r²SCAN gives a Ga atom (bonded to 4 O; 3.66 Å from the defect) at an O vacancy (charge 0; the missing O was bonded to 2 In and 2 Zn; nearest metals In at 1.5 Å, Zn at 2.3 Å, In at 2.3 Å, Zn at 3.3 Å and Ga at 3.4 Å) in amorphous InGaZnO4 of low density (5.24 g/cm³) (remark: not checked against measurements; a learned potential made the glass; with the core hole its sign may differ) an initial-state Ga 1s binding-energy shift (relative to its element's mean in the defect-free film) of 0.16 eV and an initial-state Ga 1s binding-energy shift (relative to the same atom without the defect) of 0.19 eV.